Calculated properties

Calculations on an In atom (bonded to 5 O; to 6 O without the defect; 3.43 Å from the defect) (the lower in coupling of 2 such) at interstitial H (charge -1; as a hydroxyl; nearest metals Zn at 2.4 Å, Zn at 2.4 Å, Zn at 2.4 Å, Zn at 2.9 Å and Zn at 3.0 Å) in a-InGaZnO4 with HSE06 on r2SCAN geometries (remark: such values missed their lab check, which had only other elements; a learned potential made the glass; metals trap two of the electrons, and in HSE06 such forms are almost never as stable as charge +1; includes a lasting rearrangement of the glass; the sign means little, as η is near 1) yield a ¹¹⁵In C_Q of -126 MHz.